When OH adsorbed on hydroxylated bixbyite Y2O3(111), with 3.1 bridging OH per nm² (coverage 0.52 per nm², intact) is calculated with r2SCAN+rVV10 (remark: the gap nearly closes, so it's sensitive to the cell and method), the shortest bond from adsorbate O to surface Y is 2.54 Å and the largest change in O-H bond length on adsorption is -0.012 Å.